Crystal  Space group  Method  Remark  Result
Ca3Mg4  #176  GGA-PBEsol  -  elastic constant C33 48.69 GPa; elastic constant C44 12.05 GPa; Poisson's ratio (Hill average) 0.407
Mn4NbZr  #164  r²SCAN  doubtful: the cells may be in different spin or electronic states, so their differences needn't come from the stated change  elastic constant C33 206.9 GPa; elastic constant C44 80.90 GPa
La2FeZnC  P4/mmm  HSEsol  -  elastic constant C33 315.8 GPa; elastic constant C44 30.06 GPa; Poisson's ratio (Hill average) 0.283
AgGa2Pt2  #127  GGA-PBEsol  -  elastic constant C33 332.9 GPa; elastic constant C44 51.40 GPa; Poisson's ratio (Hill average) 0.355; longitudinal speed of sound in a polycrystal 4.283 km/s; transverse speed of sound in a polycrystal 2.033 km/s; elastic Debye temperature 273.1 K